First-principles data

Task: estimate the r²SCAN result for the Hf-Mo compound Hf4Mo3 (space group No. 166) (lattice fixed to that of Nb4Mo3).
Answer: K0 219 GPa

Q: What does BLYP give for Ti3Mg (space group Pm-3m)?
A: The lowest zone-center optical phonon frequency (negative if imaginary) is 123.1 1/cm.